Computed values

Co2Ge3TaO12 in Cmm2
functional: r2SCAN+U
V/N: 9.6 Å3/atom

(01-15)-oriented Ba3Sc4O9 surface in R-3
functional: r2SCAN
surface energy σ: 1.16 J m⁻²

Nb3Cr3C in Fd-3m
functional: r2SCAN
surface energy γ of the lowest-energy face in its most stable termination: 2.39 J m⁻²
WF of the most easily formed facet in its most stable termination: 4.03 eV

TiNiSi in P-62m, (20-21) surface
functional: r2SCAN
surface energy σ: 2.30 J m⁻²

TaFeOsAl in F-43m
functional: r2SCAN
V/N: 13.9 Å3/atom

(001)-oriented CsLa3SnTe3 surface in P21/m
functional: r2SCAN
surface energy σ: 0.33 J m⁻²

Ba3GaN3 in Cmcm
functional: r2SCAN
V/N: 21.8 Å3/atom

ScHf7W4C12 in Pm
functional: r2SCAN
theoretical density: 12.99 g/cm3
energy above the lowest-energy combination of other phases: 18 meV atom⁻¹
cohesive energy per atom: 7.93 eV atom⁻¹
electronic DOS g(E_F): 0.17 per eV per atom

Cu2B2O5 in P-1
functional: r2SCAN+U+rVV10
shear modulus: 46 GPa
Young modulus: 122 GPa

RbTa3Mo6Si18N36 in Amm2
functional: r2SCAN
shear modulus: 45 GPa
Young modulus: 113 GPa

Tl3In3SiS8 in Cc
functional: r2SCAN+rVV10
theoretical density: 5.02 g/cm3
energy above the lowest-energy combination of other phases: 48 meV atom⁻¹
cohesive energy per atom: 3.65 eV atom⁻¹

HfSiO in P4/nmm
functional: r2SCAN
formation enthalpy: -1.93 eV atom⁻¹

Sr4LaAsSe4 in P42/m
functional: r2SCAN+rVV10
formation enthalpy: -2.26 eV atom⁻¹

Ta12Nb12In7C12 in R3m
functional: r2SCAN
V/N: 15.0 Å3/atom

Y4PtTe5 in C2/m
functional: r2SCAN+rVV10
formation enthalpy: -1.37 eV atom⁻¹

Zr4ON in I41md, (100) surface
functional: r2SCAN
WF: 3.36 eV

GeV2O4 in Fd-3m
functional: r2SCAN
formation enthalpy: -2.14 eV atom⁻¹

TaWReC2N in Amm2
functional: r2SCAN
net magnetization: 0.00 Bohr magnetons per atom

WNiB2 in Cmcm
functional: r2SCAN
bulk elastic modulus: 329 GPa

(010)-oriented Ba2(PO4)I surface in Pbcm
functional: r2SCAN+rVV10
ionisation potential from a semi-local functional: 6.21 eV
E_vac − E_CBM (semilocal DFT): 1.53 eV

(100)-oriented Eu3IrC4 surface in C2/m
functional: r2SCAN+rVV10
WF: 2.05 eV

Zn3Ga7Ge3N13 in P63
functional: a fit to the RPA's screening (on r2SCAN's bands)
range-separation parameter μ: 1.39 Å⁻¹

Sr4Hf3Si(BO3)8 in P-1
functional: r2SCAN+rVV10
formation enthalpy: -3.15 eV atom⁻¹

(210)-oriented Heusler Cu2TiIn surface
functional: r2SCAN
surface energy σ: 1.67 J m⁻²

BaCuO2 (barium cuprate) in Cmcm, (010) surface plane
functional: r2SCAN+U
surface energy σ: 0.53 J m⁻²

ordered Mg0.25Cd0.25Zn0.5BeTe2 in P-4
functional: r2SCAN
bulk elastic modulus: 51 GPa

CaHf2SiO7 in Cmcm
functional: HSEsol
calculated bandgap energy: 5.91 eV

M'-lutetium tantalate
functional: G0W0 from r2SCAN
minimum direct gap from r²SCAN-based G₀W₀: 6.71 eV
r2SCAN-based G0W0 direct–fundamental gap difference: 0.35 eV

Mg4Ti3O10 in C2
functional: HSE06
calculated minimum direct energy gap: 4.88 eV
theoretical density: 3.58 g/cm3
energy above the lowest-energy combination of other phases: 31 meV atom⁻¹

Nd9Pt26B10 in I4/mmm
functional: r2SCAN
remark: 4f moments left out
net magnetization: 0.00 Bohr magnetons per atom

Y2RuO6 in P21/c
functional: r2SCAN
formation enthalpy: -2.55 eV atom⁻¹

Mg3SeS2 in Cmcm
functional: r2SCAN+rVV10
formation enthalpy: -1.59 eV atom⁻¹